{"formula": "GaIn2Se3", "case": "2D form", "xc": "PBE", "lattice constant a [Å]": 3.980, "lattice constant b [Å]": 20.71, "mean distance to the nearest neighbour [Å]": 2.599, "height between the outermost atoms [Å]": 5.374, "mean distance from Se to its 3 nearest neighbours [Å]": 2.620}